First-principles data

SrBi2O4 [C2/m], at 2 GPa | LDA | theoretical smallest direct gap: 2.564 eV
orthorhombic Cu2CaO3 [Pmmn, orthorhombic], biaxially strained by +0.5% in the (001) plane | r²SCAN | longest distance from O to its first shell of neighbours: 2.050 Å | strain normal to the (001) plane: -0.580 %
As2O3 [P63mc], at 12 GPa | PBEsol | median energy of the optical transitions: 5.067 eV
monoclinic Al2Ga2P3Sb [Cm, monoclinic] | PBEsol | bulk modulus: 75 GPa
rhombohedral Pd5Co [R32, rhombohedral], at p = 3 GPa | PBEsol+DMFT | largest lasting moment of a d shell in the paramagnet: 1.911 μB | largest instantaneous moment of a d shell: 2.039 μB
tetragonal TiMgN2 [I-42d, tetragonal] | MACE-MPA-0 (machine-learned potential) | bulk modulus: 145 GPa
monoclinic Tl4Hg2SeO [P2/m, monoclinic] | PBEsol | bulk modulus: 21 GPa
monoclinic Pt2Co3Si5 [C2/m, monoclinic] | PBEsol | density of states within about 0.2 eV of the Fermi level: 0.471 states/eV per atom
hexagonal Hf6Sb2As [P-62m, hexagonal] | PBEsol (remark: without LO-TO splitting) | highest zone-center phonon frequency: 277 cm-1
monoclinic C12H8AgN5O3 [C2, monoclinic], at p = 4.5 GPa | r²SCAN+D3(BJ) | theoretical smallest direct gap: 1.610 eV
Al8As3Sb5 [R3m], R3m order with 12% unlike pairs | PBEsol | energy relative to the R3m order with 25% unlike pairs: -0.790 meV/atom
orthorhombic HgCaBaP2 [Cmc21, orthorhombic] | SG4 | volume: 25 Å³/atom
tetragonal SnZn3Rh4 [I4/mmm, tetragonal] | LDA | formation energy: -0.5 eV/atom
orthorhombic Al2MoTi3 [Cmmm, orthorhombic], biaxially strained by -1.5% in the (100) plane | PBEsol | volume: 15 Å³/atom
Cs3Tl2GaO6 [C2/m], +0.75% biaxial strain in the (010) plane | r²SCAN | volume: 17 Å³/atom
monoclinic Au5K7Sb4O16 [P2, monoclinic], with the lattice vectors of K7Ag5Sb4O16 | HSE06 | theoretical band gap: 2.1 eV